Calculated properties

orthorhombic BaLaAlO₄ (space group P2₁2₁2₁) | r²SCAN (remark: signs depend on the cell's orientation) | d14 -1.3 pC/N | d25 -1.9 pC/N | d36 -0.2 pC/N